First-principles data

With PET-MAD-S 1.6 (machine-learned potential), we obtain for Mg3BeS4 (R-3m, No. 166) a formation enthalpy of -1.40 eV atom⁻¹. Calculations on Al4GaN5 (Immm, No. 71) (biaxial ε_∥ = -2.4%, (001) plane) with HSE06+BSE yield a RI at 589 nm (incl. excitons) of 2.313. Calculations on InGaAl2Sb4 (P3m1, No. 156) with r2SCAN yield a lowest zone-center optical phonon frequency (negative if imaginary) of 33.48 cm⁻¹, an average κ_L at 300 K of 16.55 W/m-K, a κ_L (⊥ c, 300 K) of 19.21 W/m-K, a κ_L along the c axis at 300 K of 11.24 W/m-K and an isotopically pure lattice thermal conductivity κ_pure at 300 K, averaged over x, y and z of 16.82 W/m-K. Calculations on LiYTe2 (P4/mmm, No. 123) with PBEsol (remark: without LO-TO splitting) yield a highest phonon wavenumber at q = 0 (without LO–TO splitting) of 205 cm⁻¹.